Calculations on baria (P4/nmm, #129) with r2SCAN+rVV10 yield an atomic volume of 20 A^3/atom.